SevenNet-l3i5 (machine-learned potential) predicts that Ru6Al5P (Immm) has a cell volume per atom of 13.4 A^3/atom.
TASK gives a (0001) film of LaBr3 (about 11 Å thick, with I for the outermost Br) an electron affinity χ of 3.03 eV.
DFT-r2SCAN gives a neutral Sn self-interstitial in zinc metastannate (ZnSnO3) (R32) (40-atom cell, chemical potentials of the pure elements) (remark: doubtful) an E_f of 6.26 eV.
DFT-r2SCAN predicts that a neutral Li interstitial in rock-salt SnSe (Fm-3m) (32-atom cell) has a displacement d_max of the most displaced host atom of 0.328 Å.
GAM predicts that a neutral Ag interstitial in La2YAg (C2/m) (32-atom cell) has a DOS near EF (about ±0.4 eV) of 1.439 states/eV per atom.
DFT-r2SCAN predicts that CoMoP2(10-10) surface (P63/mmc) (14.2 Å slab) has a DOS near EF (about ±0.2 eV) of 0.526 states/eV per atom.
OFR2 predicts that a substitutional Sb impurity at the Te site in MoSeTe (P63mc) (with 25% antimony) has a theoretical gap between the highest occupied and lowest unoccupied levels of 0.000 eV.
MACE-MPA-0 (machine-learned potential) predicts that Ti7Rh (Immm) has a G_VRH of 43.14 GPa, an isotropic Young's modulus in the Voigt–Reuss–Hill (VRH) scheme of 117.1 GPa, a VRH Poisson's ratio of 0.357, an isotropic aggregate VP of 5.930 km/s, an isotropic aggregate VS of 2.794 km/s and a Debye temperature (elastic) of 368.1 K.
DFT-HSE06 gives Cu3AgSb4S8 (Pm) a theoretical density of 4.992 g/cc, a mean nearest-neighbour distance of 2.372 Å, a lattice constant a of 6.109 Å, a cell parameter along the b axis of 3.820 Å, a c of 14.85 Å and an interaxial angle β in the conventional cell of 90.37 °.
DFT-HSE06 predicts that the (10-10) facet of magnesium cyanamide (MgCN2) (R-3m) (5.6 Å slab) (remark: doubtful: the cells may differ in a second way, such as a distortion that only some of them made, so their differences needn't come from the stated change) has an electron affinity χ of 3.55 eV.
DFT-HSE06 predicts that a substitutional As impurity at the C site (site 6 of 6) in GeSi3C3Sn (P1) (1/12 substitution) has a ΔE_sub of 0.59 eV.
DFT (LDA) gives YCu4Al2 (I4/mmm) a DOS near EF (about ±0.2 eV) of 0.386 states/eV per atom.
DFT-r2SCAN predicts that Sc3CoCu2(101) surface (P4/mmm) (9.0 Å slab) has a mean nearest-neighbour distance of 2.641 Å, a height difference between the highest and lowest nuclei in the film of 7.791 Å and a minimum nearest-neighbour distance of 2.474 Å.
DFT-HSE06 predicts that a slab cut parallel to the (001) plane of Ca4LaSe5 (thickness ≈ 15 Å, indexed as {100} in the underlying cubic cell, Mg substituted for the outermost Ca) has a DOS near EF (about ±0.2 eV) of 0.160 states/eV per atom.
PBEsol+SOC predicts that FePd2Ni5(100) surface (I4/mmm) (3.6 Å slab) has a DOS near EF (about ±0.2 eV) of 1.462 states/eV per atom, a highest spin magnetic moment among all atomic sites of 2.981 Bohr magnetons and a maximum absolute local orbital moment of 0.059 Bohr magnetons.
EV93 gives Ca2CoNiN2 (Pmmm) (remark: doubtful: the cells may be in different spin or electronic states, so their differences needn't come from the stated change) a DOS near EF (about ±0.4 eV) of 0.601 states/eV per atom.
DFT-r2SCAN gives neutral N in an interstitial position in Mg2Sc6C (Fm-3m) (supercell of 36 atoms) a displacement d_max of the most displaced host atom of 0.093 Å.
DFT-HSE06 gives a substitutional Sn impurity at the Al site (6-fold site) in CaAl2SiO6 (Cc) (1/8 substitution) a lattice constant a of 9.779 Å, a cell parameter along the b axis of 8.763 Å, a c of 5.366 Å, an avg. dopant–NN distance (6 neighbors) of 2.216 Å and a relative change in volume per atom of 4.586 %.
DFT-HSE06 predicts that a substitutional Ga impurity at the Ni site in Ti2Pt2NiCuAl2 (P-4m2) (1/4 substitution) has a ΔE_sub of 0.55 eV.
DFT-HSE06 gives a neutral Al-on-N antisite (site 1 of 3) in GaAlBN3 (Cc) (36-atom cell) a theoretical largest spacing between adjacent energy levels near the Fermi level of 1.714 eV and a theoretical gap between the highest occupied and lowest unoccupied levels of 1.312 eV.
DFT-r2SCAN predicts that the (001) surface of CoCu2Al8 (C2/m) (9.9 Å film) has a mean nearest-neighbour distance of 2.417 Å, a height difference between the highest and lowest nuclei in the film of 8.921 Å and a minimum nearest-neighbour distance of 2.307 Å.
HSE06+D3(BJ) predicts that an isolated sheet of Hf4NbS10 (C2/m) (2-layer slab) has a work function φ of 5.48 eV.
DFT-r2SCAN gives the (001) facet of molybdenum disilicide (MoSi2) (Pnma) (4.2 Å slab) a DOS near EF (about ±0.2 eV) of 0.325 states/eV per atom.
DFT (LDA) gives the (10-10) surface of LiIrF6 (R-3) (4.5 Å film) (remark: doubtful: it includes the strain energy of another functional's geometry) a surface energy σ of 0.28 J/m^2.
DFT-HSE06 gives a substitutional Mo impurity at the Sb site in Cu3SbTe4 (Pmn21) (1/4 substitution) a DOS near EF (about ±0.4 eV) of 0.246 states/eV per atom.
DFT (LDA) gives BaCu2Ge (C2/m) a DOS near EF (about ±0.4 eV) of 0.435 states/eV per atom.
DFT-HSE06 gives TiAlN2 (I-42d) a DOS near EF (about ±0.4 eV) of 0.381 states/eV per atom.
mBEEF predicts that a neutral vacant Ru site (site 3 of 3) in Ru7IrSi8 (Fmmm) (supercell of 32 atoms) (remark: doubtful) has a DOS near EF (about ±0.4 eV) of 0.168 states/eV per atom.
WC gives Pb3SSe2(010) surface (P21/m) (4.3 Å slab) a valence band maximum below the vacuum level of 4.71 eV.
DFT-HSE06 predicts that NbW2 (P21/m) has a cell volume per atom of 16.4 A^3/atom.
r2SCAN+SOC predicts that a substitutional Ta impurity at the Zr site (site 1 of 2) in Zr2WTi2C5 (R3m) (1/8 substitution) has a DOS near EF (about ±0.4 eV) of 0.251 states/eV per atom.
rVV10 predicts that Cd substituting for Zn in Zr3IrRhAuZn3 (P3) (1 in 9) has a DOS near EF (about ±0.4 eV) of 0.614 states/eV per atom.